DFT results

When Ti(CH₃)Cl₃ + SiH(CH₃)₃ → TiHCl₃ + Si(CH₃)₄ (gas-phase ligand exchange) is calculated with PW6B95-D3(BJ)//ωB97X-D3(BJ) (remark: not checked against measurements), the enthalpy change of the reaction at 298 K is 17.4 kJ/mol.
When the gas-phase reaction of Ir(hfac)(CO)₂ with SiH₂Cl₂ to give IrH(SiHCl₂)(hfac)(CO)₂ (hfac: hexafluoroacetylacetonate) is calculated with ωB97M-V//ωB97X-D3(BJ) (remark: this method missed its lab check on transition metals' reaction enthalpies), the enthalpy change of the reaction at 298 K is -64.6 kJ/mol, the ΔG_rxn (100 °C, 1 bar) is -3.6 kJ/mol, the ΔG_rxn (200 °C, 1 bar) is 13.7 kJ/mol, the ΔG_rxn (300 °C, 1 bar) is 30.9 kJ/mol and the ΔG_rxn (400 °C, 1 bar) is 48.1 kJ/mol.
When the gas-phase abstraction Al(CH3CH(CH3)O)(CH3)2 + F → Al(CH3CH(CH3)O)(CH2)(CH3) + HF is calculated with PW6B95-D3(BJ)//ωB97X-D3(BJ), the enthalpy change of the reaction at 298 K is -145.8 kJ/mol.
We ran PW6B95-D3(BJ)//ωB97X-D3(BJ) on InCl₃ + SiF₄ → InCl₂F + SiClF₃ (gas-phase ligand exchange) (remark: not checked against measurements) and found that its enthalpy change of the reaction at 298 K is 110.6 kJ/mol.
When the insertion reaction Si(CH₃)₄ + SiCl₂ → CH₃Si(CH₃)₂SiCl₂CH₃ in the gas phase is calculated with ωB97M-V//ωB97X-D3(BJ), the enthalpy change of the reaction at 298 K is -142.4 kJ/mol, the ΔG_rxn (100 °C, 1 bar) is -86.1 kJ/mol, the ΔG_rxn (200 °C, 1 bar) is -70.1 kJ/mol, the ΔG_rxn (300 °C, 1 bar) is -54.1 kJ/mol and the ΔG_rxn (400 °C, 1 bar) is -38.1 kJ/mol.
We ran ωB97M-V//ωB97X-D3(BJ) on the gas-phase protolysis Nb(CH3)3Cl2 + HCOOH → Nb(HCOO)(CH3)3Cl + HCl (remark: this method missed its lab check on transition metals' reaction enthalpies) and found that its enthalpy change of the reaction at 298 K is 10.9 kJ/mol, its ΔG_rxn (100 °C, 1 bar) is 22.9 kJ/mol, its ΔG_rxn (200 °C, 1 bar) is 25.1 kJ/mol, its ΔG_rxn (300 °C, 1 bar) is 26.9 kJ/mol and its ΔG_rxn (400 °C, 1 bar) is 28.4 kJ/mol.
When RuH₂(O)F₂ + SiH₄ → RuH₃(O)F + SiH₃F (gas-phase ligand exchange) is calculated with PW6B95-D3(BJ)//ωB97X-D3(BJ) (remark: not checked against measurements; a species has a lower, rearranged form), the enthalpy change of the reaction at 298 K is -151.9 kJ/mol.
We ran PW6B95-D3(BJ)//ωB97X-D3(BJ) on the gas-phase reaction TiBr₃Cl + HCl → TiBr₂Cl₂ + HBr (remark: the same calculation in ωB97M-V missed its lab check on transition metals' reaction enthalpies) and found that its enthalpy change of the reaction at 298 K is 1.6 kJ/mol.